amorphous AlN, reaction Al-N + NH3 → Al-NH2 + H-N of one molecule with one Al-N bond, at one 2.06 Å bond picked as typical, with the attacked Al bonded to 4 N, and the leaving N to 5 Al at angles of 90°, 96°, 110° and 154° to the bond, in the product | r2SCAN+rVV10 (remark: a learned potential made the glass; other bonds change too; the molecule falls apart with no barrier) | Al–N distance for the scissile bond (attacked to departing atom): 3.09 Å | Al(attacked)–N(molecule) distance: 1.94 Å | distance between the attacking molecule's nitrogen and the transferring hydrogen: 1.96 Å | N···H distance (leaving atom to transferred atom): 1.02 Å
amorphous Al3O3N, reaction Al-N + H2O → Al-OH + H-N of one molecule with one Al-N bond, at one 1.82 Å bond picked as typical, with the attacked Al bonded to 2 O and 2 N, and the leaving N to 4 Al at angles of 106°, 115° and 127° to the bond, in the product | r2SCAN+rVV10 (remark: a learned potential made the glass; other bonds change too; the attacked bond doesn't fully break) | Al–N distance for the scissile bond (attacked to departing atom): 1.83 Å | Al(attacked)–O(molecule) distance: 1.90 Å | distance between the attacking molecule's oxygen and the transferring hydrogen: 3.26 Å | N···H distance (leaving atom to transferred atom): 1.02 Å